Simulation summary

pristine cobalt (0001) substrate, surface Co atom (bonded to 9 Co, and to N of the adsorbate; 0.2 Å above the adsorbate-free surface's top heavy atom) beside intact adsorbed 1,2,4-triazole, adsorbed at a surface density of 1.19 × 10¹⁴ per cm²
functional: r2SCAN+rVV10
shortest Co–Co bond length: 2.48 Å
largest bond length d(Co–Co): 2.53 Å
d(Co–N_ads): 2.01 Å